{"compound": "gas-phase oxidative addition Pt(CH₃)₂(cod) + N₂H₄ → Pt(CH₃)₂(NH₂)₂(cod)", "system": "cod: 1,5-cyclooctadiene", "method": "ωB97M-V//ωB97X-D3(BJ)", "remark": "this method missed its lab check on transition metals' reaction enthalpies; the path may end in a higher isomer of the product", "enthalpy of reaction at 298 K [kJ mol⁻¹]": 29.1, "ΔGr at 1 bar and 100 °C [kJ mol⁻¹]": 90.3, "ΔGr at 1 bar and 200 °C [kJ mol⁻¹]": 106.8, "ΔGr at 1 bar and 300 °C [kJ mol⁻¹]": 123.0, "ΔGr at 1 bar and 400 °C [kJ mol⁻¹]": 139.0}
{"compound": "the gas-phase ligand exchange HfF4 + SiH2I2 → HfF3I + SiH2FI", "method": "PW6B95-D3(BJ)//ωB97X-D3(BJ)", "remark": "not checked against measurements", "enthalpy of reaction at 298 K [kJ mol⁻¹]": -15.4}
{"compound": "the gas-phase abstraction TaH3Cp2 + NH2 → TaH2Cp2 + NH3", "method": "r2SCAN-D4//ωB97X-D3(BJ)", "remark": "the same calculation in ωB97M-V missed its lab check on transition metals' reaction enthalpies; strong spin-orbit coupling is left out", "enthalpy of reaction at 298 K [kJ mol⁻¹]": -170.0}
{"compound": "protolysis ZnCl₂ + CH₃CH(CH₃)OH → Zn(CH₃CH(CH₃)O)Cl + HCl (gas phase)", "method": "PBE0-D3(BJ)//ωB97X-D3(BJ)", "enthalpy of reaction at 298 K [kJ mol⁻¹]": 86.8}
{"compound": "gas-phase silylation Hf(N(CH3)2)3Cp + Si2H6 → Hf(N(CH3)2)2(SiH3)Cp + SiH3N(CH3)2", "method": "ωB97M-V//ωB97X-D3(BJ)", "remark": "not checked against measurements", "enthalpy of reaction at 298 K [kJ mol⁻¹]": 22.5, "ΔGr at 1 bar and 100 °C [kJ mol⁻¹]": 14.9, "ΔGr at 1 bar and 200 °C [kJ mol⁻¹]": 13.0, "ΔGr at 1 bar and 300 °C [kJ mol⁻¹]": 11.1, "ΔGr at 1 bar and 400 °C [kJ mol⁻¹]": 9.2}
{"compound": "exchange reaction GaF₃(g) + SnCl₄(g) → GaClF₂(g) + SnCl₃F(g)", "method": "PBE0-D3(BJ)//ωB97X-D3(BJ)", "remark": "not checked against measurements", "enthalpy of reaction at 298 K [kJ mol⁻¹]": -2.0}
{"compound": "the gas-phase ligand exchange SiCl(CH2CH3)(CH3)2 + Zn(C2H5)2 → SiCl(CH2CH3)2(CH3) + Zn(C2H5)(CH3)", "method": "CCSD(T)//ωB97X-D3(BJ)", "remark": "not checked against measurements", "enthalpy of reaction at 298 K [kJ mol⁻¹]": -8.9}
{"compound": "gas-phase reaction CrCp2 + HF → CrCpF + CpH", "method": "CCSD(T)//PBE0-D3(BJ)", "remark": "not checked against measurements; a ground state's spin is unsure; the program warned about an electronic state", "reaction enthalpy at 298 K [kJ mol⁻¹]": 87.3}
{"compound": "gas-phase conversion of Al(OH)₂Cl to Al(OH)₃ via protonolysis by H₂O with release of HCl", "method": "PW6B95-D3(BJ)//ωB97X-D3(BJ)", "enthalpy of reaction at 298 K [kJ mol⁻¹]": 21.7}
{"compound": "exchange reaction GeH₃Cl(g) + BH₃(g) → GeH₄(g) + BH₂Cl(g)", "method": "PBE0-D3(BJ)//ωB97X-D3(BJ)", "remark": "not checked against measurements", "enthalpy of reaction at 298 K [kJ mol⁻¹]": -36.6}
{"compound": "gas-phase abstraction from IrH(CO)₄ by atomic oxygen to form Ir(CO)₄ and OH", "method": "CCSD(T)//ωB97X-D3(BJ)", "remark": "the same calculation in ωB97M-V missed its lab check on transition metals' reaction enthalpies; strong spin-orbit coupling is left out", "enthalpy of reaction at 298 K [kJ mol⁻¹]": -113.2}
{"compound": "gas-phase conversion of NbH₃Cl₂ to NbH₄Cl via protonolysis by H₂ with release of HCl", "method": "PW6B95-D3(BJ)//ωB97X-D3(BJ)", "remark": "the same calculation in ωB97M-V missed its lab check on transition metals' reaction enthalpies", "enthalpy of reaction at 298 K [kJ mol⁻¹]": 202.2}